First-principles data

With ωB97M-V/SMD//B3LYP-D4, we obtain for the aqueous-phase reaction between Si(NH2)(NHSiH3)3 and H2O2 forming SiH3(NH2) and Si(NH2)(OOH)(NHSiH3)2 (solutes in molecular (undissociated) form, 1 M in pure water, implicit solvation only) (remark: checked against only a few measurements) a Gibbs energy of reaction at 25 °C of -23.8 kJ/mol and an electronic energy of reaction of -17.8 kJ/mol.

With r2SCAN molecular dynamics, we obtain for the recoil ejection of AlO from the surface of clean Al(111) surface after addition of 7.3 O/nm² (AlO with its shared ligands kicked outward normal to the surface, its Al bonded to 8 surface Al and 1 surface O atoms, its O atoms making 2 bonds to surface Al, Al 0.70 Å under the uppermost atom, 0.83 nm², 0 K) (remark: not checked against measurements) an outward kinetic energy left to the Al2O once it has escaped (estimated after a recoil of 11.66 eV) of 0.31 eV.

With HSE06 on r2SCAN geometries, we obtain for an O atom (bonded to 3 In and 1 Zn; 3.03 Å from the defect) at an O vacancy holding two H (charge 0; as two H on metals; the missing O was bonded to 3 In and 1 Zn; nearest metals In at 2.1 Å, In at 2.1 Å, Zn at 2.3 Å, In at 2.5 Å and Zn at 2.9 Å) in amorphous phase of In-Ga-Zn-O with 3:1:1 cation stoichiometry (remark: such values missed their lab check; a learned potential made the glass) a quadrupole coupling C_Q of ¹⁷O of 2.66 MHz.

Calculations on an O atom (neighbours Zn at 1.84 Å (which has 3 O), Zn at 1.96 Å (4 O), Zn at 1.96 Å (4 O), Zn at 2.21 Å (5 O)) in amorphous In-Zn mixed oxide with a molar In-to-Zn ratio of 1:5 (quenched, defect-free, sample ID 6, 1 eV broadening applied, energy calibrant: measured ZnO peak) with r2SCAN with half a core hole (remark: such values missed their lab check; a learned potential made the glass) yield an onset of the O K-edge absorption (where the cross-section reaches 0.25 Mb) of 531.70 eV, a centroid of the O K-edge absorption (over 528 to 548 eV) of 539.13 eV, a peak energy of the O K-edge absorption (1st of 2 peaks) of 535.6 eV and a peak energy of the O K-edge absorption (2nd of 2 peaks) of 544.8 eV.

With r2SCAN on HSE06 geometries, we obtain for nitrogen incorporated on the oxygen sublattice adjacent to nitrogen incorporated on the oxygen sublattice in alpha-quartz germanium dioxide in P3121 (charge -1, spin 1/2, about C1 symmetry, nucleus: N with 2 Ge at 1.81 Å, part of the defect and with the most spin) (remark: this charge is never the stable one) a quadrupole coupling eQVzz/h of ¹⁴N of -3.70 MHz and a net spin on the atom (in its Voronoi cell) of 0.826 electrons.

With rev-vdW-DF2, we obtain for Si-terminated MnP-type RhSi(011) slab with S in a subsurface interstitial position (axis order b < a < c, 1.3 nm⁻² of S, most stable site (depth ≤ 2.15 Å)) (remark: metastable, as a structure with a displaced host atom lies over 1 eV lower) a height of S above the clean surface's top atoms of -2.06 Å, a distance from S to the nearest Si of 2.10 Å, a distance from S to the nearest Rh of 2.20 Å and a Bader charge of S of -0.76 e.

Calculations on the reaction Al(hfac)I2* → Al(hfac)I* + I* on Al/Cu-terminated η2-CuAl(001) (axes b < c < a) (hfac: hexafluoroacetylacetonate) with rev-vdW-DF2 (remark: this method missed its lab check) yield an activation barrier from the adsorbed reactant of 0.02 eV and an energy of the transition state relative to the gas-phase reactant of -2.92 eV.

Calculations on near-interfacial V_O defect with one N atom added, a-Al2O3 on a-In3GaZn2O8 (0.4 Å into the a-Al2O3 from interface 2) with r2SCAN (remark: one site in one model; a nearby site is lower; a lower state of another sort isn't counted; includes a wider rearrangement of the stack; a lower structure may be missing; an unsure charge correction; not checked against measurements) yield a binding energy (positive if bound) relative to a free N atom (Fermi level at the VBM of amorphous In3GaZn2O8) of 4.31 eV.